Computed values

## CaB2TeO6 (space group No. 1)
r2SCAN results
cell volume per atom: 12.7 Å³/atom

## Na2TcPb (space group No. 160)
r2SCAN results
cell volume per atom: 25.1 Å³/atom

## CsEuYF7 (space group No. 8), (010) slab
r2SCAN+rVV10 results
γ_surf: 1.00 J/m^2

## Bi4TeS5 (space group Pmc21)
r2SCAN+rVV10 results
net spin moment: 0.00 Bohr magnetons per atom